[SevenNet-0 (machine-learned potential)] Nb3Co4Al5 (space group Pm): enthalpy of formation = -0.35 eV per atom
[LDA] AsI3 (space group R-3): enthalpy of formation = -0.59 eV per atom; vs experimental value: formation enthalpy -58.2 kJ/mol, or -0.151 eV/atom (D0_5, trigonal, 298 K)
[GGA-PBEsol] Ti4TeS3 (space group P-6m2): enthalpy of formation = -1.33 eV per atom
[GGA-PBE] PbZr3O8 (space group Cmmm) (remark: doubtful: it includes the strain energy of another functional's geometry): enthalpy of formation = -2.73 eV per atom
[GGA-PBE] MgHf2O5 (space group Cmcm) (remark: doubtful: it includes the strain energy of another functional's geometry): enthalpy of formation = -3.34 eV per atom
[vdW-DF-cx] Al5P4As (space group Imm2) (remark: doubtful: it includes the strain energy of another functional's geometry): enthalpy of formation = -0.58 eV per atom
[GGA-PBE] Mn4Co2CuAuAl8 (space group Fmmm) (remark: doubtful: it includes the strain energy of another functional's geometry): enthalpy of formation = -0.32 eV per atom
[GGA-PBEsol] SrZn2AsSb (space group P3m1): enthalpy of formation = -0.54 eV per atom
[LDA] Ga4Al2P3SbAs2 (space group Cm): enthalpy of formation = -0.37 eV per atom
[LAK] Sn2Pb2SSe2Te (space group Pmmm): enthalpy of formation = -0.45 eV per atom
[GGA-PBEsol] Sn3PbSe4 (space group Pm-3m): enthalpy of formation = -0.46 eV per atom
[rev-vdW-DF2] PbBi2Te4 (space group R3m): enthalpy of formation = -0.25 eV per atom; vs experimental value: PbBi2Te4 (R-3m): formation enthalpy -150 kJ/mol
[PET-MAD-S 1.6+D3(BJ) (machine-learned potential)] MoWS4 (space group C2/m), sheet, 1 layer: enthalpy of formation = -0.95 eV per atom
[PET-MAD-S 1.6 (machine-learned potential)] K2AuSb (space group Cmcm): enthalpy of formation = -0.63 eV per atom
[r²SCAN] Ti3NbN4 (space group Cmmm): enthalpy of formation = -1.78 eV per atom
[PET-OMAD-S (machine-learned potential)] Ta4NbC5 (space group R-3m): enthalpy of formation = -0.68 eV per atom